Calculated properties

r2SCAN meta-GGA predicts that RbBa7W8O32(103) surface (P1, no. 1) has a surface formation energy of 0.48 J m-2. r2SCAN meta-GGA predicts that Rh7Bi4S4(001) surface (C2/m, no. 12) has an electron work function of 4.58 eV. r2SCAN meta-GGA predicts that La3Ga5SiO14 (P3, no. 143) has an E_form of -2.81 eV atom⁻¹. r2SCAN+U gives SrV3O7 (Pmmn, no. 59) a theoretical density of 3.92 g/cc and a decomposition energy (negative if stable) of 10 meV atom⁻¹. r2SCAN meta-GGA gives AlB2-type YSi2(10-11) surface (remark: on (10−11), N next to Si and Y, H to Si) an adsorption energy ΔE_ads of NH3 dissociated into neighboring fragments, calculated with r2SCAN of -0.32 eV. r2SCAN+rVV10 gives ordered Mg0.25Hg0.25Cd0.5S(102) surface (I-42m, no. 121) a surface formation energy of 0.57 J m-2. HSE06+D3 predicts that InAsS4 (I-4, no. 82) has a cell volume per atom of 24.3 A^3/atom. r2SCAN meta-GGA gives Nd3HoZr4O14 (R-3m, no. 166) an E_form of -3.76 eV atom⁻¹. r2SCAN meta-GGA predicts that Ba2LaRuO6 (C2/m, no. 12) (species: Fe) has a driving force (−ΔE) for reaction with solid Fe of 1.39 eV per Fe atom and a first-stage gravimetric Fe uptake capacity of 8.6 %. r2SCAN+rVV10 predicts that BeSiSb2 (I-42d, no. 122) (no spin) has a cell volume per atom of 24.3 A^3/atom. r2SCAN meta-GGA gives CaSmGa(210) surface (Pnma, no. 62) (remark: on (210), next to Ca and Sm) an adsorption energy ΔE_ads of NH3 dissociated into neighboring fragments, calculated with r2SCAN of -2.28 eV. DFT (PBEsol) gives ZrNiSi2 (Cmcm, no. 63) an E_form of -0.84 eV atom⁻¹. HSE06 hybrid DFT gives Bi3InO6 (Cmc21, no. 36) a calculated bandgap energy of 3.19 eV. r2SCAN meta-GGA predicts that Ta3V7Si6 (Cm, no. 8) has a K_0 of 213 GPa. HSEsol predicts that Cs16Ag8YSc7Br48 (Fm-3m) has a calculated bandgap energy of 4.06 eV. r2SCAN+rVV10 gives Ge3TeSe2 (C2/m, no. 12) a theoretical density of 5.46 g/cc, a decomposition energy (negative if stable) of 9 meV atom⁻¹ and an energy of cohesion of 3.52 eV atom⁻¹. r2SCAN meta-GGA gives Pd4GeAs3(001) surface (Pm, no. 6) a surface formation energy of 0.55 J m-2. r2SCAN meta-GGA predicts that TiWSi (P-62m, no. 189) has a K_0 of 209 GPa. r2SCAN meta-GGA gives Hf2Sb2H (P-4m2) a net magnetic moment μ of 0.00 μB/atom. r2SCAN meta-GGA predicts that InSbTe (P21/m, no. 11) has a cell volume per atom of 34.9 A^3/atom. r2SCAN meta-GGA predicts that Zr6PtSb2 (P-62m, no. 189) has a K_0 of 125 GPa. DFT (PBEsol) gives Zr3Si(100) surface (P42/n, no. 86) a surface formation energy of 2.07 J m-2. a hydrogen-like model (on r2SCAN+rVV10's band mass) predicts that Ag_i in ordered Mg0.25Cd0.25Zn0.5Se (I-42m, no. 121) (remark: a hydrogen-like estimate) has a donor level below the CBM of 0.03 eV and a deepest defect level measured from the nearest band edge of 0.03 eV. r2SCAN meta-GGA predicts that YPaO4(111) surface (I41/amd, no. 141) has a surface formation energy of 1.13 J m-2.